r2SCAN meta-GGA run on orthorhombic Ni₃V₂S₈ (Pbam) finished: energy above the hull (EAH) = 0.0 meV/atom, E_coh per atom = 4.37 eV/atom, density ρ = 3.93 g/cm^3